{"compound": "SrCaN12", "space_group": "F222", "method": "GGA-PBEsol", "remark": "doubtful", "hole eff. mass (directional harmonic avg.) [mₑ]": 3.471}
{"compound": "CsCN", "space_group": "Pmmn", "method": "HSE", "electron effective mass m* [mₑ]": 0.90}
{"compound": "Pt₃YP", "space_group": "I4mm", "method": "HSE", "calculated Eg [eV]": 0.00}
{"compound": "CuNiIrBa", "space_group": "R3m", "system": "under biaxial strain of +1.6% in the (0001) plane", "method": "PET-OMat-S (machine-learned potential)", "average volume per atom [Å^3/atom]": 21.9}
{"compound": "GaBiO₂S", "space_group": "P4mm", "method": "GGA-PBEsol", "hole eff. mass (directional harmonic avg.) [mₑ]": 0.688, "shear modulus (VRH average) [GPa]": 44.61, "isotropic Young's modulus in the Voigt–Reuss–Hill (VRH) scheme [GPa]": 117.4, "elastic stiffness constant C11 [GPa]": 181.2, "elastic stiffness constant C12 [GPa]": 120.4}
{"compound": "ZrHfSi₂As₂", "space_group": "P4mm", "system": "lattice parameters set to HfZrGe₂As₂ values", "method": "HSE12s", "remark": "doubtful", "N(E) within ~0.2 eV of EF [states/eV per atom]": 0.275}
{"compound": "CdZnBeTe₃", "space_group": "Cc", "method": "HSE", "calculated Eg [eV]": 2.50}
{"compound": "Al₄PAsSb₂", "space_group": "P3m1", "method": "GGA-PBEsol", "average volume per atom [Å^3/atom]": 25.2}